Computed values

With DFT-HSE06, we obtain for Zn at the Al position (ZnAl) in AlN (charge +1, spin 1, about Cs symmetry, nucleus: N with 4 Al at 1.88 to 1.91 Å, 2.98 Å from the atom with the most spin, mean of 3 alike) a ¹⁴N isotropic hyperfine coupling constant of 0.96 MHz, a nitrogen-14 anisotropic hyperfine parameter (A∥ − a)/2 of 1.37 MHz, a quadrupolar coupling constant C_Q for nitrogen-14 of 0.36 MHz, an EFG asymmetry parameter η of 0.16, a spin-up minus spin-down electron count in the atom's Voronoi cell of 0.048 electrons and an integrated s spin density inside the atomic PAW sphere of 0.001 electrons. With DD-PBE0 on HSE06 geometries, we obtain for a N self-interstitial neighboring Fe at the Ga position (N_i–Fe_Ga) in GaN (charge +1, spin 5/2, about C1 symmetry, nucleus: N with 1 N at 1.25 Å, 2 Ga at 2.01 to 2.09 Å and 1 Fe at 2.03 Å, part of the defect, 2.03 Å from the atom with the most spin) (remark: a state with opposed spins is lower; not HSE06's ground state) a ¹⁴N isotropic hyperfine coupling constant of 2.45 MHz, a nitrogen-14 anisotropic hyperfine parameter (A∥ − a)/2 of 3.58 MHz, a quadrupolar coupling constant C_Q for nitrogen-14 of -1.02 MHz and a spin-up minus spin-down electron count in the atom's Voronoi cell of 0.154 electrons. Calculations on Co at the B position (CoB) in c-BN (charge -1, spin 3/2, about Td symmetry, nucleus: N with 4 B at 1.56 to 1.58 Å, 3.0 Å from the atom with the most spin, mean of 12 alike) with PBEsol on HSE06 geometries yield a ¹⁴N isotropic hyperfine coupling constant of 0.56 MHz, a nitrogen-14 anisotropic hyperfine parameter (A∥ − a)/2 of 0.18 MHz, a quadrupolar coupling constant C_Q for nitrogen-14 of -0.20 MHz and a spin-up minus spin-down electron count in the atom's Voronoi cell of 0.007 electrons. Calculations on interstitial Ag in beta-Si3N4 (P63/m) (charge 0, spin 1/2, about C3h symmetry, nucleus: N with 3 Si at 1.75 to 1.77 Å and 1 Ag at 2.53 Å, 2.53 Å from the atom with the most spin, mean of 3 alike) with DFT-HSE06 yield a ¹⁴N isotropic hyperfine coupling constant of 14.0 MHz, a nitrogen-14 anisotropic hyperfine parameter (A∥ − a)/2 of 2.97 MHz, a quadrupolar coupling constant C_Q for nitrogen-14 of -2.08 MHz, an EFG asymmetry parameter η of 0.01, a spin-up minus spin-down electron count in the atom's Voronoi cell of 0.062 electrons and an integrated s spin density inside the atomic PAW sphere of 0.005 electrons.